{"compound": "Hf₂ZrTiO₈", "space_group": "I-42m, tetragonal", "method": "PET-OMat-S (machine-learned potential)", "remark": "doubtful: the cell and its end members may not have kept one structure", "E_mix (ref. Hf₃ZrO₈ and ZrTi₃O₈, both I-42m) [meV atom⁻¹]": -26.51}